CaY₄Sb₄Te (space group No. 129) by DFT (r2SCAN) => net magnetization 0.00 Bohr magnetons per atom
ZnS₂ (space group No. 58) by hybrid DFT (HSE06) => net magnetization 0.00 Bohr magnetons per atom
AuAlS2 (space group P63/mmc) by B3LYP => net magnetization 0.00 Bohr magnetons per atom
Ir₂CuB₂ (space group No. 164) by DFT (r2SCAN) => net magnetization 0.00 Bohr magnetons per atom
Rb2ScCuP2 (space group P-4m2) by r2SCAN+rVV10 => net magnetization 0.00 Bohr magnetons per atom
Pd6In2BH (space group Fm-3m) by DFT (r2SCAN) => net magnetization 0.00 Bohr magnetons per atom
ScWN₃ (space group No. 161) by DFT (r2SCAN) => net magnetization 0.00 Bohr magnetons per atom
IrPbSnGe (space group No. 14) by DFT (r2SCAN) => net magnetization 0.00 Bohr magnetons per atom
Bi₂Se₂S (space group No. 62) by r2SCAN+D4 => net magnetization 0.00 Bohr magnetons per atom
BaPbSnTeSe₂ (space group No. 31) by r2SCAN+rVV10 => net magnetization 0.00 Bohr magnetons per atom
Cu₇Ge₂ (space group No. 11) by DFT (r2SCAN) => net magnetization 0.00 Bohr magnetons per atom
Rb₂Ag₂TeS (space group No. 51) by HSE06+D3 => net magnetization 0.00 Bohr magnetons per atom
Ca₂MgGeS₄ (space group No. 156) by DFT (r2SCAN) => net magnetization 0.00 Bohr magnetons per atom
Zn₂AuO₃ (space group No. 10) by DFT (r2SCAN) => net magnetization 0.00 Bohr magnetons per atom
GdLu2Al5O12 (space group I41/acd) by r2SCAN+rVV10 (remark: the magnetic order is undecided) => net magnetization 0.35 Bohr magnetons per atom
TlSbO3 (space group R-3) by rev-vdW-DF2 => net magnetization 0.00 Bohr magnetons per atom
KTiTaO5 (space group Pnma) by DFT (r2SCAN) => net magnetization 0.00 Bohr magnetons per atom
Bi₄Ti₃O₁₂ (space group No. 2) by DFT (PBEsol) => net magnetization 0.00 Bohr magnetons per atom
WO(PO₄)F (space group No. 63) by HSE06+D3 => net magnetization 0.00 Bohr magnetons per atom
Cs₃CaSn₂Br₉ (space group No. 62) by r2SCAN+rVV10 => net magnetization 0.00 Bohr magnetons per atom
Pt₆Cu₂B (space group No. 189) by DFT (r2SCAN) => net magnetization 0.00 Bohr magnetons per atom
SrReO₄ (space group No. 63) by DFT (r2SCAN) (remark: the magnetic order is undecided) => net magnetization 0.03 Bohr magnetons per atom
CsBa2Sr2Ca2H5S4 (space group I4/mmm) by DFT (r2SCAN) => net magnetization 0.00 Bohr magnetons per atom
W₂O₅ (space group No. 2) by DFT (r2SCAN) => net magnetization 0.00 Bohr magnetons per atom